DFT results

* neighbouring pair of Se vacancies in one Se sublayer of free-standing monolayer 1T-SnSe2: DFT-HSE06 (remark: such values missed their lab check) acceptor ionization energy (0/1−) 1.80 eV, (0/1−) charge transition level below the CBM -0.28 eV, charge-state transition energy E(0/-1) on the absolute vacuum scale -4.78 eV, (1−/2−) charge transition level above the VBM 2.11 eV, (1−/2−) charge transition level below the CBM -0.59 eV, charge-state transition energy E(-1/-2) on the absolute vacuum scale -4.47 eV
* vacancy on the Ge site of free-standing puckered single-layer GeSe: dielectric-dependent range-separated hybrid r2SCAN (remark: an unsure charge correction; a charge is only barely stable; such values missed their lab check) (2+/0) charge transition level above the VBM 0.02 eV, (2+/0) charge transition level below the CBM 2.63 eV, charge-state transition energy E(+2/0) on the absolute vacuum scale -5.49 eV
* Sn_S defect in a free-standing 1T-SnS2 monolayer: r2SCAN+rVV10 + spin-orbit coupling (remark: such values missed their lab check) acceptor ionization energy (0/1−) 2.12 eV, (0/1−) charge transition level below the CBM -0.17 eV, charge-state transition energy E(0/-1) on the absolute vacuum scale -4.99 eV, (1−/2−) charge transition level above the VBM 2.60 eV, (1−/2−) charge transition level below the CBM -0.64 eV, charge-state transition energy E(-1/-2) on the absolute vacuum scale -4.51 eV
* m-hafnium oxide, interstitial rhodium atom, M_tot = 1 μ_B at q = +4, M_tot = 0 μ_B at q = +3: DFT-HSE06 (remark: an unsure charge correction; the host itself traps this carrier about as well) (4+/3+) charge transition level above the VBM 0.20 eV, (4+/3+) charge transition level below the CBM 5.52 eV